Simulation summary

Compound & Space group & Functional & Intrinsic resistivity at 300 K [uOhm cm] \\
\hline
orthorhombic ordered Ta$_{2}$W$_{0.5}$Mo$_{0.5}$Ru & Amm2, no. 38 & r²SCAN & 11.6 \\
cubic SrLaCuGa & F$\bar{4}$3m, no. 216 & PBEsol & 43.9 \\